Computed values

Hf$_2$AgNi [Amm2] | DFT (r2SCAN) | formation energy -0.09 eV per atom
Re2SSeTe2 [R3m] | rVV10 | formation energy 0.07 eV per atom
Ga$_5$AlN$_2$As$_4$ [P3m1] | LAK (remark: doubtful: it includes the strain energy of another functional's geometry) | formation energy -0.24 eV per atom
Nb$_4$SnC$_2$P [P$\bar{6}$m2] | PET-MAD-S 1.6 (machine-learned potential) | formation energy -0.73 eV per atom
Cd2Sn2PAs3 [C2] | DFT-LDA (remark: doubtful: it includes the strain energy of another functional's geometry) | formation energy -0.08 eV per atom
Hg$_4$Cu [I4/mmm] | r2SCAN+SOC | formation energy 0.10 eV per atom
MgGeO$_3$ [P2$_1$/m] | r2SCAN+D3(BJ) | formation energy -2.37 eV per atom; vs experiment: MgGeO3 (phase not stated): formation enthalpy = -1208.3 kJ/mol (298 K)
MgYIr$_2$Ge$_2$ [P$\bar{3}$m1] | hybrid DFT (HSE06) | formation energy -0.77 eV per atom